Simulation summary

halite-type ZnS with calcium replacing 33.3% of the host cations, zero stress, one Zn$_{32}$Ca$_{16}$S$_{48}$ special quasirandom structure (SQS) by DFT (PBEsol) (remark: the same calculation in r2SCAN+rVV10 missed its lab check) -> relative energy with respect to the wurtzite phase 145.1 meV per formula unit
zinc blende ZnS with Cd on 50% of the cation sites, stress-free, one quasi-random Zn24Cd24S48 cell by DFT (PBEsol) (remark: not checked against measurements) -> relative energy with respect to the wurtzite phase -3.9 meV per formula unit
layered hexagonal ZnS with buckling suppressed by constraint, at the equilibrium lattice parameters by r²SCAN+rVV10 (remark: not checked against measurements) -> relative energy with respect to the wurtzite phase 349.7 meV per formula unit
layered hexagonal (held flat) GaN with P on 2.08% of the anion sites, Ga$_{48}$PN$_{47}$ supercell, cell shape and volume relaxed to zero stress by DFT-LDA (remark: not checked against measurements) -> relative energy with respect to the wurtzite phase 489.2 meV per formula unit
titanium- and carbon-doped cubic rocksalt Al$_{0.75}$Sc$_{0.25}$N (8.33% of cation sites and 8.33% of anion sites, respectively), zero stress, one Al$_{32}$Sc$_{12}$Ti$_4$C$_4$N$_{44}$ special quasirandom structure (SQS) by DFT (PBEsol) (remark: the same calculation in r2SCAN+rVV10 missed its lab check) -> relative energy with respect to the wurtzite phase 34.8 meV per formula unit
zinc- and oxygen-doped cubic rocksalt Al$_{0.67}$Sc$_{0.33}$N (2.08% of cation sites and 2.08% of anion sites, respectively), zero stress, one Al$_{31}$Sc$_{16}$ZnN$_{47}$O special quasirandom structure (SQS) by HSE06 on r²SCAN+rVV10 geometries (remark: the same calculation in r2SCAN+rVV10 missed its lab check) -> relative energy with respect to the wurtzite phase 116.4 meV per formula unit
zinc blende AlN co-doped with 25% Mg and 25% Hf on the cation sites, zero stress, one Al$_{24}$Mg$_{12}$Hf$_{12}$N$_{48}$ special quasirandom structure (SQS) by r²SCAN+rVV10 (remark: not checked against measurements) -> relative energy with respect to the wurtzite phase 37.0 meV per formula unit
calcium- and oxygen-doped cubic rocksalt Al$_{0.75}$Sc$_{0.25}$N (2.08% of cation sites and 2.08% of anion sites, respectively), zero stress, one Al$_{35}$Sc$_{12}$CaN$_{47}$O special quasirandom structure (SQS) by DFT (r2SCAN) (remark: the same calculation in r2SCAN+rVV10 missed its lab check) -> relative energy with respect to the wurtzite phase 209.1 meV per formula unit
layered hexagonal (held flat) GaN with Ca on 25% of the cation sites and Nb on 12.5% of the cation sites, stress-free, one quasi-random Ga30Ca12Nb6N48 cell by HSE06 on r²SCAN+rVV10 geometries (remark: not checked against measurements) -> relative energy with respect to the wurtzite phase 230.3 meV per formula unit
zinc-blende phase of AlN in which magnesium substitution for 18.8% of the cations is compensated by vacancies on 6.25% of the nitrogen sublattice, zero stress, one Al$_{39}$Mg$_9$N$_{45}$ special quasirandom structure (SQS) by r²SCAN+rVV10 (remark: not checked against measurements) -> relative energy with respect to the wurtzite phase 106.0 meV per formula unit
zinc blende AlN co-doped with 12.5% Ga and 12.5% Lu on the cation sites, zero stress, one Al$_{36}$Ga$_6$Lu$_6$N$_{48}$ special quasirandom structure (SQS) by DFT-LDA (remark: not checked against measurements) -> relative energy with respect to the wurtzite phase 45.6 meV per formula unit
rock salt AlN with Li on 4.17% of the cation sites and Ta on 4.17% of the cation sites, stress-free, one quasi-random Al44Li2Ta2N48 cell by r²SCAN+rVV10 (remark: this method missed its lab check) -> relative energy with respect to the wurtzite phase 239.8 meV per formula unit
zb-Zn$_{0.67}$Mg$_{0.33}$O:Ge with Ge on 4.17% of cation sites and compensating cation vacancies on 4.17%, zero stress, one Zn$_{28}$Mg$_{16}$Ge$_2$O$_{48}$ special quasirandom structure (SQS) by DFT (PBEsol) (remark: not checked against measurements) -> relative energy with respect to the wurtzite phase 39.1 meV per formula unit
layered hexagonal (held flat) GaN with Be on 25% of the cation sites and Hf on 25% of the cation sites, stress-free, one quasi-random Ga24Be12Hf12N48 cell by r²SCAN+rVV10 (remark: not checked against measurements) -> relative energy with respect to the wurtzite phase 221.4 meV per formula unit
vacancy-compensated layered hexagonal ZnO (buckling fixed at zero, 8.33 cation% Na, 4.17% of O sites vacant), zero stress, one Zn$_{44}$Na$_4$O$_{46}$ special quasirandom structure (SQS) by DFT (r2SCAN) (remark: not checked against measurements) -> relative energy with respect to the wurtzite phase 91.0 meV per formula unit
ZnO:La with compensating cation vacancies, layered hexagonal with the layers fixed flat, cation-site fractions 12.5% La and 6.25% vacant, zero stress, one Zn$_{39}$La$_6$O$_{48}$ special quasirandom structure (SQS) by r²SCAN+rVV10 (remark: not checked against measurements) -> relative energy with respect to the wurtzite phase 137.2 meV per formula unit
zinc blende GaN co-doped with 8.33% Sr and 8.33% Hf on the cation sites, zero stress, one Ga$_{40}$Sr$_4$Hf$_4$N$_{48}$ special quasirandom structure (SQS) by HSE06 on r²SCAN+rVV10 geometries (remark: not checked against measurements) -> relative energy with respect to the wurtzite phase 34.3 meV per formula unit
zinc blende GaN co-doped with 25% Be and 25% Ge on the cation sites, zero stress, one Ga$_{24}$Be$_{12}$Ge$_{12}$N$_{48}$ special quasirandom structure (SQS) by DFT-LDA (remark: not checked against measurements) -> relative energy with respect to the wurtzite phase -5.5 meV per formula unit
layered hexagonal phase of AlN containing zinc at 4.17% and germanium at 4.17% of the cation sites, constrained to stay flat, zero stress, one Al$_{44}$Zn$_2$Ge$_2$N$_{48}$ special quasirandom structure (SQS) by DFT (PBEsol) (remark: not checked against measurements) -> relative energy with respect to the wurtzite phase 218.9 meV per formula unit
layered hexagonal (held flat) GaN with Be on 12.5% of the cation sites and Ge on 12.5% of the cation sites, stress-free, one quasi-random Ga36Be6Ge6N48 cell by HSE06 on r²SCAN+rVV10 geometries (remark: not checked against measurements) -> relative energy with respect to the wurtzite phase 456.1 meV per formula unit
rock salt GaN with Zn on 25% of the cation sites and W on 8.33% of the cation sites, stress-free, one quasi-random Ga32Zn12W4N48 cell by r²SCAN+rVV10 (remark: this method missed its lab check) -> relative energy with respect to the wurtzite phase 608.9 meV per formula unit
rock-salt Al$_{0.67}$Sc$_{0.33}$N co-doped with 2.08 at.% Zn and 2.08 at.% Si (cation basis), zero stress, one Al$_{30}$Sc$_{16}$SiZnN$_{48}$ special quasirandom structure (SQS) by DFT-LDA (remark: the same calculation in r2SCAN+rVV10 missed its lab check) -> relative energy with respect to the wurtzite phase 25.9 meV per formula unit
zinc blende Zn0.67Mg0.33O with Ce on 4.17% of the cation sites and compensating vacancies on 4.17% of the cation sites, stress-free, one quasi-random Zn28Mg16Ce2O48 cell by DFT (PBEsol) (remark: not checked against measurements) -> relative energy with respect to the wurtzite phase 24.5 meV per formula unit
rock salt Al0.75Sc0.25N with Mg on 8.33% of the cation sites and Si on 8.33% of the cation sites, stress-free, one quasi-random Al28Sc12Si4Mg4N48 cell by DFT (r2SCAN) (remark: the same calculation in r2SCAN+rVV10 missed its lab check) -> relative energy with respect to the wurtzite phase 239.7 meV per formula unit
zinc blende AlN co-doped with 25% Mg and 12.5% V on the cation sites, zero stress, one Al$_{30}$Mg$_{12}$V$_6$N$_{48}$ special quasirandom structure (SQS) by DFT (PBEsol) (remark: not checked against measurements) -> relative energy with respect to the wurtzite phase 56.8 meV per formula unit
zinc blende GaN co-doped with 25% Zn and 8.33% Mo on the cation sites, zero stress, one Ga$_{32}$Zn$_{12}$Mo$_4$N$_{48}$ special quasirandom structure (SQS) by DFT (PBEsol) (remark: not checked against measurements; an electronic state is unsure; a structure has almost no gap, so the k-mesh may be too coarse) -> relative energy with respect to the wurtzite phase -35.1 meV per formula unit
zinc blende GaN co-doped with 4.17% Zn and 4.17% Sn on the cation sites, zero stress, one Ga$_{44}$Zn$_2$Sn$_2$N$_{48}$ special quasirandom structure (SQS) by r²SCAN+rVV10 (remark: not checked against measurements) -> relative energy with respect to the wurtzite phase 20.7 meV per formula unit
zinc blende ZnO with Li on 8.33% of the cation sites and Y on 8.33% of the cation sites, stress-free, one quasi-random Zn40Li4Y4O48 cell by HSE06 on r²SCAN+rVV10 geometries (remark: not checked against measurements) -> relative energy with respect to the wurtzite phase 23.1 meV per formula unit
layered hexagonal phase of GaN containing strontium at 8.33% and germanium at 8.33% of the cation sites, constrained to stay flat, zero stress, one Ga$_{40}$Sr$_4$Ge$_4$N$_{48}$ special quasirandom structure (SQS) by HSE06 on r²SCAN+rVV10 geometries (remark: not checked against measurements) -> relative energy with respect to the wurtzite phase 461.4 meV per formula unit
rock salt AlN with Mg on 8.33% of the cation sites and V on 4.17% of the cation sites, stress-free, one quasi-random Al42Mg4V2N48 cell by DFT (PBEsol) (remark: the same calculation in r2SCAN+rVV10 missed its lab check) -> relative energy with respect to the wurtzite phase 174.5 meV per formula unit
BeO:Zn (25 cat%), layered hexagonal structure with the layers fixed flat, zero stress, one Be$_{36}$Zn$_{12}$O$_{48}$ special quasirandom structure (SQS) by DFT-LDA (remark: not checked against measurements) -> relative energy with respect to the wurtzite phase 290.3 meV per formula unit
zinc blende Al0.67Sc0.33N with C on 4.17% of the anion sites and O on 4.17% of the anion sites, zero stress, one Al$_{32}$Sc$_{16}$C$_2$N$_{44}$O$_2$ special quasirandom structure (SQS) by r²SCAN+rVV10 (remark: not checked against measurements) -> relative energy with respect to the wurtzite phase 122.7 meV per formula unit